crystal; space group; method; result
CsMn₂SnBr₈; #147; r2SCAN+U+rVV10; "average Bader volume per Cs atom 39.7 Å3; average Bader volume per Mn atom 15.1 Å3; average Bader volume per Sn atom 18.7 Å3; average Bader volume per Br atom 37.7 Å3"
PtVS₂; #194; r2SCAN meta-GGA; "average Bader volume per Pt atom 19.9 Å3; average Bader volume per V atom 8.7 Å3; average Bader volume per S atom 16.7 Å3"
CaRh₃As₂; #12; r2SCAN meta-GGA; "average Bader volume per Ca atom 12.8 Å3; average Bader volume per Rh atom 17.7 Å3; average Bader volume per As atom 17.5 Å3"
Mg7In3; C2/m; r2SCAN meta-GGA; "average Bader volume per Mg atom 10.4 Å3; average Bader volume per In atom 50.2 Å3"
ScHfAu₂; #123; r2SCAN meta-GGA; "average Bader volume per Sc atom 10.9 Å3; average Bader volume per Hf atom 14.4 Å3; average Bader volume per Au atom 26.1 Å3"
NiPdO₃; #15; r2SCAN+U; "average Bader volume per Ni atom 10.6 Å3; average Bader volume per Pd atom 11.0 Å3; average Bader volume per O atom 11.6 Å3"
C₁₈H₆Ca₃O₁₂; #148; r2SCAN+rVV10; "average Bader volume per Ca atom 12.1 Å3; average Bader volume per H atom 6.3 Å3; average Bader volume per C atom 8.6 Å3; average Bader volume per O atom 17.4 Å3"
MgGa₂Al₂; #139; r2SCAN meta-GGA; "average Bader volume per Mg atom 8.4 Å3; average Bader volume per Ga atom 30.9 Å3; average Bader volume per Al atom 11.3 Å3"
ZrCoAl; #62; r2SCAN meta-GGA; "average Bader volume per Zr atom 14.4 Å3; average Bader volume per Co atom 22.9 Å3; average Bader volume per Al atom 9.6 Å3"
RbKFe₂Se₄; #5; r2SCAN+rVV10; "average Bader volume per Rb atom 27.7 Å3; average Bader volume per K atom 22.7 Å3; average Bader volume per Fe atom 12.8 Å3; average Bader volume per Se atom 37.1 Å3"
In4As3Se; I-42m; r2SCAN+rVV10; "average Bader volume per In atom 24.9 Å3; average Bader volume per As atom 33.8 Å3; average Bader volume per Se atom 35.4 Å3"
La6MgNi2; Immm; r2SCAN meta-GGA; "average Bader volume per La atom 31.6 Å3; average Bader volume per Mg atom 29.6 Å3; average Bader volume per Ni atom 25.6 Å3"
MgCoIn₄; #51; r2SCAN meta-GGA; "average Bader volume per Mg atom 9.0 Å3; average Bader volume per Co atom 17.3 Å3; average Bader volume per In atom 25.2 Å3"
C₁₀H₂₆Cl₂MgN₆O₈; #2; r2SCAN+rVV10; "average Bader volume per N atom 13.8 Å3; average Bader volume per H atom 3.8 Å3; average Bader volume per Mg atom 4.5 Å3; average Bader volume per C atom 7.8 Å3; average Bader volume per O atom 17.9 Å3; average Bader volume per Cl atom 34.3 Å3"
LaInAl; #187; r2SCAN meta-GGA; "average Bader volume per La atom 25.7 Å3; average Bader volume per In atom 36.3 Å3; average Bader volume per Al atom 20.6 Å3"
La₂PtAg₃; #25; r2SCAN meta-GGA; "average Bader volume per La atom 22.7 Å3; average Bader volume per Pt atom 26.8 Å3; average Bader volume per Ag atom 24.5 Å3"